HSE06 run on cubic CdS (No. 216), Te_{S} defect finished: distance from the Te atom to its nearest neighbour, S (charge +2) = 2.45 Å, displacement of the Te atom from the lattice site (charge +2) = 0.67 Å